Simulation summary

According to r²SCAN with semicore states, an O atom (bonded to 2 In and 2 Ga at 1.81 to 2.29 Å) in a-InGaZnO4 (cooling rate 3 K/ps) (defect-free, melt-quenched sample 8) (remark: such values missed their lab check; a learned potential made the glass) has a quadrupole coupling C_Q of ¹⁷O of -2.13 MHz.